DFT results

Formula; Space group; Case; Theory; Remark; Result
InGaZnO4 (indium gallium zinc oxide); P2/m, no. 10; (F_i–H_i) defect complex, Ga and Zn ordered in rows, charge +1, spin 1/2, about C1 symmetry, nucleus: F with 2 Zn at 1.96 to 1.99 Å, 1 Ga at 2.02 Å and 1 H at 2.08 Å, part of the defect, 4.31 Å from the atom with the most spin; HSE06 hybrid DFT; "a lower, rearranged state exists; in a test radical the isotropic part was over 25% off the all-electron value"; "Fermi contact hyperfine constant for ¹⁹F 31.8 MHz; anisotropic ¹⁹F hyperfine constant b (A∥ = a + 2b) 27.4 MHz"
monoclinic HfO2; P21/c; F on O's site next to a vacancy of O, charge 0, spin 1/2, on the O site with 4 Hf at a mean 2.20 Å and the O site with 3 Hf at a mean 2.08 Å, about C1 symmetry, nucleus: F with 3 Hf at 2.13 to 2.26 Å, part of the defect, 2.21 Å from the atom with the most spin; r²SCAN on HSE06 geometries; in a test radical the isotropic part was over 25% off the all-electron value; "Fermi contact hyperfine constant for ¹⁹F 48.4 MHz; anisotropic ¹⁹F hyperfine constant b (A∥ = a + 2b) 22.2 MHz"
alpha-quartz SiO2; P3221; F on O's site next to Ge on Si's site, charge 0, spin 1/2, about C1 symmetry, nucleus: F with 1 Si at 1.58 Å, part of the defect, 2.93 Å from the atom with the most spin; DD-PBE0 on HSE06 geometries; -; "Fermi contact hyperfine constant for ¹⁹F 3.44 MHz; anisotropic ¹⁹F hyperfine constant b (A∥ = a + 2b) 1.38 MHz; integrated spin magnetization in the atom's Voronoi volume 0.000 electrons"
3C-carborundum; -; F_C, 3C polytype, charge +2, spin 1/2, about C3v symmetry, nucleus: F with 1 Si at 1.82 Å, part of the defect, 2.35 Å from the atom with the most spin; PBEsol on HSE06 geometries; "probably depends on the cell's size; in a test radical the isotropic part was over 25% off the all-electron value"; "Fermi contact hyperfine constant for ¹⁹F 899 MHz; anisotropic ¹⁹F hyperfine constant b (A∥ = a + 2b) 3.60 MHz"